crystal & symmetry & system & theory & electronic DOS in a window of about ±0.2 eV centered on the Fermi energy [states/eV per atom] & average Fermi velocity [10⁵ m/s] \\
\hline
NbRuRhCu intermetallic & Pmmm, #47 & lattice fixed to that of NbRuNiCu & TM & 0.883 & 2.848 \\